{"formula": "CaPt4Ag", "sg": "F-43m", "xc": "DFT-PBEsol", "E_form [eV per atom]": -0.50}